Computed values

PBEsol run on AgAuTlBiCl6 (space group #146) (remark: doubtful: the cell and its end members may not have kept one structure) finished: ΔH_mix relative to Ag2TlBiCl6 (R3) and Au2TlBiCl6 (R3) = 6.892 meV per atom